Calculated properties

| Compound | Symmetry | Functional | Formation energy [eV/atom] |
|---|---|---|---|
| intermetallic BaCdCu | P-6m2 | LDA | -0.10 |